First-principles data

| Formula | Space group | Method | Remark | Result |
|---|---|---|---|---|
| monoclinic Er3FeSi3 | C2/m, No. 12 | r²SCAN | metallic, and in good metals electrons carry most of the heat | ratio of bulk to shear moduli (K/G) 1.37; longitudinal wave speed c_L 4.96 km s⁻¹; transverse elastic wave velocity v_t 3.01 km s⁻¹; average speed of sound 3.33 km s⁻¹; θ_Debye 370 K; κ_ph,min 0.85 W m⁻¹ K⁻¹ |
| monoclinic KSmSiSe4 | P2_1, No. 4 | r2SCAN+rVV10 | - | m_e* 1.20 mₑ |
| tetragonal K2ZrI2Cl4 | I4/mmm, No. 139 | r2SCAN+rVV10 | - | volume 32.3 A^3/atom |
| tetragonal HfTiGe2O8 | I-4m2, No. 119 | r2SCAN shifted to the HSE06 gap | - | refractive index at 589 nm (E ⊥ c) 2.09; c-axis refractive index at 589 nm 2.18 |
| Y2Ni3Ga5 | Ibam | r²SCAN | - | formation energy -0.65 eV atom⁻¹ |
| tetragonal La4YS5 | I4/m, No. 87 | r²SCAN | - | unscreened Drude ħω_p 5.24 eV; lowest bulk plasmon energy 12.05 eV; Q_LSP (−ε′/ε″) at 633 nm 1.6; solar-weighted absorptance of an optically thick sample 35 %; VLT (10 nm film) 76 %; width of the hyperbolic region 0.00 eV |
| monoclinic Al2Se2IBr | Cm, No. 8 | r2SCAN+rVV10 | - | calculated lowest direct bandgap including spin-orbit interaction 2.24 eV |
| Mg3Zr2In3 | Pmmm | r²SCAN | - | Im ε_inter at ħω = 3 eV 12; Im ε_inter at ħω = 5 eV 12 |
| Mg3Ti9O20 | P1 | r2SCAN+U shifted to the HSE06 gap | - | 589 nm refractive index along an indicatrix axis inclined at 44° to a 1.82; principal refractive index at 589 nm (axis nearly normal to the ab plane) 2.00; principal refractive index at 589 nm (24° from b) 2.12 |
| orthorhombic Ca3Pt2P3 | Cmcm, No. 63 | r²SCAN | - | partial DOS of Ca 3d states at E_F per eV and Ca atom 0.16; partial DOS of Pt 5d states at E_F per eV and Pt atom 0.25; partial DOS of P 3p states at E_F per eV and P atom 0.29 |
| orthorhombic ZrMnAl | Imma, No. 74 | r²SCAN | - | σ_abs/V for a small spherical nanoparticle in water at λ = 400–700 nm 17 μm²/μm³; σ_abs/V for a small spherical nanoparticle in water at λ = 700–1350 nm 5.7 μm²/μm³ |
| monoclinic KSnBr2F | P2_1/m, No. 11 | r2SCAN+rVV10 | - | formation energy -1.81 eV atom⁻¹ |
| Y6NiZn5 | Cmmm | r²SCAN | - | elastic constant C44 39.0 GPa; elastic constant C55 43.3 GPa; elastic constant C66 25.5 GPa |
| cubic TiRuRhSn | F-43m, No. 216 | r²SCAN | - | titanium 3d occupation number per atom 2.7; barycentre of the filled part of the Ti 3d band referenced to the Fermi energy -2.93 eV; ruthenium 4d occupation number per atom 7.6; barycentre of the filled part of the Ru 4d band referenced to the Fermi energy -2.87 eV; rhodium 4d occupation number per atom 8.4; barycentre of the filled part of the Rh 4d band referenced to the Fermi energy -3.48 eV |
| Sr2NiPtO6 | C2/m | HSE06 | - | size of the largest magnetic moment inside any nickel atomic sphere 1.75 μ_B; size of the largest magnetic moment inside any platinum atomic sphere 0.69 μ_B; size of the largest magnetic moment inside any oxygen atomic sphere 0.23 μ_B |
| monoclinic Al2GeS4 | C2/m, No. 12 | r²SCAN | - | electron DOS mass m_de 0.61 mₑ; electron effective density of states (Nc) at 300 K 1.2e+19 cm^-3; energy offset of the second conduction band from the first 1.22 eV; effective hole mass 0.28 mₑ; m_dh* 0.35 mₑ; effective density of states at the valence band edge at 300 K 5.3e+18 cm^-3 |